First-principles data

We ran HSE06 hybrid DFT on In5Ga3P5Sb3 (P1) and found that its computed largest energy gap near the Fermi level is 0.585 eV and its computed HOMO-LUMO gap is 0.585 eV.
We ran HSE06 hybrid DFT on F replacing O (FO) in MnPbTeO6 (P312) (with 2.78% fluorine) (remark: not the ground state) and found that its computed largest energy gap near the Fermi level is 2.361 eV, its computed HOMO-LUMO gap is 2.361 eV, its cell spin magnetic moment is 19 μ_B and its maximum atom-resolved spin moment is 3.467 μ_B.